r2SCAN+rVV10//rev-vdW-DF2 predicts that the reaction C<sub>2</sub>H<sub>5</sub>* + O* → CH<sub>3</sub>CH* + OH* on the Ir(100) surface (remark: the same calculation in rev-vdW-DF2 missed its lab check) has an E<sub>act</sub> vs. separately adsorbed reactants of 0.56 eV.